Calculated properties

With r2SCAN meta-GGA, we obtain for Zn2Sr2O2SeS (space group P3m1, #156) a largest thickness-shear coupling k² of 5.1 %, a maximum e_31,f of a clamped film of 0.55 C/m2 and a highest figure of merit for piezoelectric energy harvesting of 3.7 GPa.

Calculations on NbSr2N3 (space group Cmc2_1, #36) with r2SCAN meta-GGA yield a largest thickness-shear coupling k² of 14.1 %, a maximum e_31,f of a clamped film of 1.25 C/m2 and a highest figure of merit for piezoelectric energy harvesting of 11.7 GPa.

With r2SCAN+U and HSE06, we obtain for CrBaF5 (space group P2_12_12_1, #19) a largest thickness-shear coupling k² of 0.4 %, a maximum e_31,f of a clamped film of 0.10 C/m2 and a highest figure of merit for piezoelectric energy harvesting of 0.1 GPa.

With r2SCAN and PBEsol+U, we obtain for CuCrS2 (space group R3m) a largest thickness-shear coupling k² of 0.3 %, a maximum e_31,f of a clamped film of 0.22 C/m2 and a highest figure of merit for piezoelectric energy harvesting of 0.3 GPa.

With r2SCAN+rVV10 and r2SCAN, we obtain for SnHgTl2Se4 (space group I-42m, #121) a largest thickness-shear coupling k² of 2.1 %, a maximum e_31,f of a clamped film of 0.31 C/m2 and a highest figure of merit for piezoelectric energy harvesting of 0.46 GPa.

With r2SCAN meta-GGA, we obtain for Hf2FePdSb2 (space group I-42d) a largest thickness-shear coupling k² of 1.2 %, a maximum e_31,f of a clamped film of 0.62 C/m2 and a highest figure of merit for piezoelectric energy harvesting of 1.6 GPa.

With r2SCAN meta-GGA, we obtain for TaLi7O6 (space group R3, #146) a largest thickness-shear coupling k² of 6.8 %, a maximum e_31,f of a clamped film of 0.81 C/m2 and a highest figure of merit for piezoelectric energy harvesting of 6.3 GPa.

With r2SCAN+rVV10 and r2SCAN, we obtain for CdHg2MgTe4 (space group I-42m, #121) a largest thickness-shear coupling k² of 0.5 %, a maximum e_31,f of a clamped film of 0.13 C/m2 and a highest figure of merit for piezoelectric energy harvesting of 0.1 GPa.

With r2SCAN meta-GGA, we obtain for HfY2CaO6 (space group R3, #146) a largest thickness-shear coupling k² of 0.7 %, a maximum e_31,f of a clamped film of 0.21 C/m2 and a highest figure of merit for piezoelectric energy harvesting of 0.35 GPa.

Calculations on RuZrTe (space group F-43m, #216) with r2SCAN meta-GGA yield a largest thickness-shear coupling k² of 3.2 %, a maximum e_31,f of a clamped film of 0.86 C/m2 and a highest figure of merit for piezoelectric energy harvesting of 3.2 GPa.

Calculations on ZrRhAs (space group F-43m) with r2SCAN meta-GGA yield a largest thickness-shear coupling k² of 0.1 %, a maximum e_31,f of a clamped film of 0.11 C/m2 and a highest figure of merit for piezoelectric energy harvesting of 0.06 GPa.

Calculations on SnCu4P10 (space group R3m, #160) with r2SCAN meta-GGA yield a largest thickness-shear coupling k² of 0.2 %, a maximum e_31,f of a clamped film of 0.29 C/m2 and a highest figure of merit for piezoelectric energy harvesting of 0.64 GPa.

Calculations on RuAsP (space group Pmn2_1, #31) with r2SCAN meta-GGA yield a largest thickness-shear coupling k² of 0.0 %, a maximum e_31,f of a clamped film of 0.17 C/m2 and a highest figure of merit for piezoelectric energy harvesting of 0.11 GPa.

With r2SCAN meta-GGA, we obtain for Sn2P2S6 (space group Pc) a largest thickness-shear coupling k² of 16.1 %, a maximum e_31,f of a clamped film of 0.77 C/m2 and a highest figure of merit for piezoelectric energy harvesting of 1.6 GPa.

Calculations on AlBeNa4Si4O12Cl (space group I-4, #82) with r2SCAN meta-GGA yield a largest thickness-shear coupling k² of 2.2 %, a maximum e_31,f of a clamped film of 0.21 C/m2 and a highest figure of merit for piezoelectric energy harvesting of 1.1 GPa.

With r2SCAN+rVV10 and r2SCAN, we obtain for ScYBa2S5 (space group Cmc2_1, #36) a largest thickness-shear coupling k² of 1.6 %, a maximum e_31,f of a clamped film of 0.13 C/m2 and a highest figure of merit for piezoelectric energy harvesting of 0.15 GPa.

Calculations on AlInZnTe2Se2 (space group P1, #1) with r2SCAN+rVV10 and r2SCAN yield a largest thickness-shear coupling k² of 0.8 %, a maximum e_31,f of a clamped film of 0.14 C/m2 and a highest figure of merit for piezoelectric energy harvesting of 0.19 GPa.

With r2SCAN+rVV10 and PBEsol+U, we obtain for MnMg3Te4 (space group P-4m2, #115) a largest thickness-shear coupling k² of 1.3 %, a maximum e_31,f of a clamped film of 0.14 C/m2 and a highest figure of merit for piezoelectric energy harvesting of 0.27 GPa.

Calculations on Na3CoCO7P (space group P2_1, #4) with r2SCAN+U and HSE06 yield a largest thickness-shear coupling k² of 0.1 %, a maximum e_31,f of a clamped film of 0.08 C/m2 and a highest figure of merit for piezoelectric energy harvesting of 0.12 GPa.

Calculations on AsS2 (space group C2, #5) with r2SCAN+rVV10 and r2SCAN yield a largest thickness-shear coupling k² of 17.3 %, a maximum e_31,f of a clamped film of 0.68 C/m2 and a highest figure of merit for piezoelectric energy harvesting of 3.2 GPa.

With r2SCAN meta-GGA, we obtain for V2CdCs2O6Cl2 (space group Cm, #8) a largest thickness-shear coupling k² of 7.2 %, a maximum e_31,f of a clamped film of 0.50 C/m2 and a highest figure of merit for piezoelectric energy harvesting of 2.6 GPa.

Calculations on AlBaGeH (space group P3m1, #156) with r2SCAN meta-GGA yield a largest thickness-shear coupling k² of 0.5 %, a maximum e_31,f of a clamped film of 0.35 C/m2 and a highest figure of merit for piezoelectric energy harvesting of 0.76 GPa.

Calculations on MnZn2MgS4 (space group I-42m, #121) with r2SCAN and HSE06 yield a largest thickness-shear coupling k² of 1.8 %, a maximum e_31,f of a clamped film of 0.21 C/m2 and a highest figure of merit for piezoelectric energy harvesting of 0.68 GPa.

Calculations on Al2RuTi (space group F-43m, #216) with r2SCAN meta-GGA yield a largest thickness-shear coupling k² of 0.2 %, a maximum e_31,f of a clamped film of 0.33 C/m2 and a highest figure of merit for piezoelectric energy harvesting of 0.22 GPa.

Calculations on RbGe3NbO9 (space group P-6c2, #188) with r2SCAN meta-GGA yield a largest thickness-shear coupling k² of 0.0 %, a maximum e_31,f of a clamped film of 0.03 C/m2 and a highest figure of merit for piezoelectric energy harvesting of 0.01 GPa.

With r2SCAN+rVV10 and r2SCAN, we obtain for AlCuP2S6 (space group R3, #146) a largest thickness-shear coupling k² of 0.8 %, a maximum e_31,f of a clamped film of 0.24 C/m2 and a highest figure of merit for piezoelectric energy harvesting of 0.62 GPa.

Calculations on NaCaSiO3(OH) (space group P21) with r2SCAN meta-GGA yield a largest thickness-shear coupling k² of 0.2 %, a maximum e_31,f of a clamped film of 0.14 C/m2 and a highest figure of merit for piezoelectric energy harvesting of 0.34 GPa.

With r2SCAN+U and HSE06, we obtain for VGaMgO4 (space group P4_122, #91) a largest thickness-shear coupling k² of 0.0 %, a maximum e_31,f of a clamped film of 0.01 C/m2 and a highest figure of merit for piezoelectric energy harvesting of 0 GPa.

With r2SCAN and HSE06, we obtain for CuLa3O6 (space group Cmc2_1, #36) a largest thickness-shear coupling k² of 0.2 %, a maximum e_31,f of a clamped film of 0.38 C/m2 and a highest figure of merit for piezoelectric energy harvesting of 0.83 GPa.

Calculations on MgCaSrSi2O7 (space group P2_1, #4) with r2SCAN meta-GGA yield a largest thickness-shear coupling k² of 1.9 %, a maximum e_31,f of a clamped film of 0.37 C/m2 and a highest figure of merit for piezoelectric energy harvesting of 1.5 GPa.

With r2SCAN meta-GGA, we obtain for ScSbO3 (space group R3m, #160) a largest thickness-shear coupling k² of 31.5 %, a maximum e_31,f of a clamped film of 1.21 C/m2 and a highest figure of merit for piezoelectric energy harvesting of 11.2 GPa.

Calculations on CsIO3 (space group Pmn2_1, #31) with r2SCAN meta-GGA yield a largest thickness-shear coupling k² of 25.0 %, a maximum e_31,f of a clamped film of 0.33 C/m2 and a highest figure of merit for piezoelectric energy harvesting of 1.5 GPa.